CuTiSe2 (space group P21/m) by r2SCAN => volumetric mass density 5.84 g/cm^3, decomposition energy (negative if stable) 118 meV per atom, cohesion energy 4.26 eV per atom, Fermi-level density of states 0.21 per eV per atom
Bi2SbSe3 (space group No. 164) by r²SCAN+rVV10 => calculated band gap 0.0 eV
Ir2Mo2N (space group No. 194), (0001) surface plane, slab: large by r2SCAN => r²SCAN ΔE_ads(N) 0.09 eV, r²SCAN ΔE_ads(O) 1.08 eV, r²SCAN adsorption energy difference ΔE_N* − ΔE_O* -0.99 eV
RhNi2Ti (space group No. 123), (111) surface plane by r2SCAN => work function 4.8 eV
CsGaSe2-mC64 (space group C2/c) by r²SCAN+rVV10 => magnetic moment 0.0 μ_B/atom
β-Nb2N (space group P-31m) by PBEsol => compression modulus 277 GPa
Ni4SmLa3 (space group No. 6) by r2SCAN => compression modulus 64 GPa
ordered W0.5Mo0.5O3 (space group No. 2) by r²SCAN+rVV10 => atomic volume 13 Å³/atom
Hf2Mg2C (space group No. 164), face: (0 0 1) by r2SCAN => area fraction of {0001} facets in the Wulff shape 36 %
TiSr2GeO6 (space group No. 123) by r2SCAN => volumetric mass density 5.68 g/cm^3, decomposition energy (negative if stable) 19 meV per atom, cohesion energy 5.89 eV per atom
BiAg2O4 (space group No. 15) by r2SCAN => atomic volume 13 Å³/atom
Ba24Ir(BO3)8P7 (space group P-3m1), (01-12) surface by r2SCAN => surface energy 0.7 J m-2